Calculated properties

* WMoN2 (Imm2), (100) surface, 8.6 Å film: DFT (PBE) density of states within about 0.2 eV of the Fermi energy 0.584 states/eV per atom
* WGeSi (Cmcm, No. 63): DFT (LDA) (remark: doubtful) density of states within about 0.2 eV of the Fermi energy 0.152 states/eV per atom
* h-TiAl2(100) surface, 7.8 Å thick film: DFT (PBEsol) density of states within about 0.2 eV of the Fermi energy 0.756 states/eV per atom
* Fe4Co (R-3m), (10-11) surface, 4.2 Å film: DFT (PBEsol) (remark: doubtful) density of states within about 0.2 eV of the Fermi energy 1.705 states/eV per atom